palladium at the coincidence-lattice interface between Mo(110) and bcc Ta(110) (energetically most stable site, one solute per 0.63 nm², matched 9:8 in surface cells, 19.5° rotated, Ta at 1.1% and 1.1% strain) was studied in r2SCAN (remark: an idealized interface, with no sites tried inside the Ta; an atom of the conductor has entered the other material), where its smallest Pd-Ta spacing around the Pd solute equals 2.67 Å, its smallest Pd-Mo spacing around the Pd solute equals 2.72 Å, its Bader partial charge of the Pd impurity atom equals -1.27 e and its atomic volume of the Pd solute (Voronoi) equals 16.7 Å³.